1. CdZnAg₂Sc₄ (C2/m): HSE (remark: doubtful: it includes the strain energy of another functional's geometry) formation energy -0.32 eV per atom
2. Pd₅VAs (P4/mmm), P_As defect, 1 out of 4: MACE-MPA-0 (machine-learned potential) substitution energy -0.43 eV